DFT results

- TiRuSi (Pnma): r²SCAN+rVV10 density 6.84 g/cm³, ΔE vs. competing phases 58 meV/atom, cohesive energy Ec 6.35 eV/atom, total DOS at the Fermi energy 0.22 per eV per atom
- RbK4BH4 (P-4m2): DFT-PBEsol net spin moment 0.00 Bohr magnetons per atom
- K2Ba2OTe2 (I4/mmm): DFT-r2SCAN density 4.34 g/cm³, ΔE vs. competing phases 85 meV/atom, cohesive energy Ec 3.74 eV/atom
- K2ZrSe3 (C2/m): DFT-r2SCAN density 3.20 g/cm³, ΔE vs. competing phases 82 meV/atom, cohesive energy Ec 4.00 eV/atom